With r²SCAN, we obtain for TiTaNbIr (space group F4̄3m) a states at Fermi level with spin-orbit coupling of 0.68 per eV per atom and a cohesive energy with spin-orbit coupling of 6.76 eV/atom. With r²SCAN, we obtain for LaNiCuIn5 (space group Imm2) a resistivity times mean free path along worst axis of 22.8 ×10⁻¹⁶ Ω m². Calculations on Mo2FeNi (space group P4/mmm) with r²SCAN yield a magnetisation of 0.30 T and a spin polarisation at Fermi level of 3 %. Calculations on Ca2Rh2Al (space group Immm) with r²SCAN yield a plasma frequency of 4.71 eV, a rms Fermi velocity of 6.38 ×10⁵ m/s, a resistivity times mean free path of 14.8 ×10⁻¹⁶ Ω m², a lowest plasma frequency of 3.52 eV, a highest plasma frequency of 5.78 eV and a resistivity times mean free path along best axis of 10.8 ×10⁻¹⁶ Ω m². With r2SCAN+rVV10, we obtain for KMgInI₄ (space group P2₁/m) a mean Bader charge (K) of 0.85 e, a mean Bader charge (Mg) of 1.65 e, a mean Bader charge (In) of 0.66 e and a mean Bader charge (I) of -0.79 e. Calculations on Ti4WBi2 (space group I4/mcm) with r²SCAN yield a hydrostatic bulk modulus of 77.3 GPa. Calculations on ordered YGa₄.₅Al₀.₅ (space group P4/mmm) with r²SCAN yield a permittivity at 633 nm (ε1) of -31 and a permittivity at 633 nm (ε2) of 35. With r²SCAN, we obtain for Y₂IrO₆ (space group P2₁/c) a Neel temperature of 41 K, a mean field temperature of 65 K, a Curie Weiss temperature of -115 K, a magnon bandwidth of 17 meV and a fastest magnon speed of 9.9 km/s. Calculations on CuNiMnO₄ (space group Imma) with r2SCAN+U yield an electrons per atom (filled shells, O 2p) of 5.1 and a band centre from the valence band top (filled shells, O 2p) of -3.71 eV. With r²SCAN, we obtain for Y₂ZrGa₂ (space group P4/mbm) a log moment slope with log volume of 2.39 and a hydrostatic bulk modulus of 77.6 GPa. Calculations on TiNbN2 (space group P4/mmm) with r²SCAN yield a states at the Fermi level of 0.44 per eV per atom. Calculations on Sr₂TmBiO₆ (space group R3̄) with r²SCAN yield an electron mass (in the ab plane) of 0.57 m_e and an electron mass (along c) of 0.51 m_e. With r²SCAN, we obtain for AlZrSbO₆ (space group P4₂nm) a distance to the next valence band of 0.33 eV. Calculations on Y₆In₂C (space group Fm3̄m) with r²SCAN yield a permittivity at 633 nm (ε1) of -0.99 and a permittivity at 633 nm (ε2) of 17. With r²SCAN, we obtain for Sc₄Pd₂AuGa (space group R3̄m) a nearest neighbours (Sc–Pd) of 2.78 Å, a nearest neighbours (Sc–Au) of 2.88 Å and a nearest neighbours (Sc–Ga) of 2.89 Å. With r²SCAN, we obtain for InSn₄ (space group Immm) an electrons per atom (filled shells, In 5s) of 1.4, a band centre from the Fermi level (filled shells, In 5s) of -4.45 eV, an electrons per atom (filled shells, In 5p) of 1.7, a band centre from the Fermi level (filled shells, In 5p) of -4.06 eV, an electrons per atom (filled shells, Sn 5s) of 1.7 and a band centre from the Fermi level (filled shells, Sn 5s) of -6.49 eV.